DFT results

Compound	System	Method	Remark	QCC C_Q for Zn-67 [MHz]
underdense amorphous InGaZnO4 of density 5.24 g/cm³	Zn atom (bonded to 4 O; 2.82 Å from the defect) at interstitial H (charge -1; as a hydroxyl; nearest metals In at 2.4 Å, In at 2.5 Å, Zn at 2.6 Å, Zn at 2.8 Å and Ga at 3.1 Å)	HSE06 on r2SCAN geometries	such values missed their lab check; a learned potential made the glass; metals trap two of the electrons, and in HSE06 such forms are almost never as stable as charge +1; includes a lasting rearrangement of the glass	19.5